Simulation summary

r2SCAN+rVV10 predicts that Pt2SnSe6 [P-31m] has a net spin moment of 0.00 Bohr magnetons per atom.
r2SCAN+rVV10 predicts that orthorhombic strontium fluoride has a net spin moment of 0.00 Bohr magnetons per atom.
r2SCAN+U gives FeHfF6 [P-1] a net spin moment of 0.00 Bohr magnetons per atom.
HSE gives LaBiAl2O6 [R3] a net spin moment of 0.00 Bohr magnetons per atom.
r²SCAN gives YMnAl [Amm2] a net spin moment of 0.02 Bohr magnetons per atom.
HSEsol gives RbTlSe2 [I4/mcm] a net spin moment of 0.00 Bohr magnetons per atom.
r2SCAN+U predicts that Cs2MnO3 [Cmcm] has a net spin moment of 0.00 Bohr magnetons per atom.
r²SCAN gives Zr2Ir6B [Fm-3m] a net spin moment of 0.00 Bohr magnetons per atom.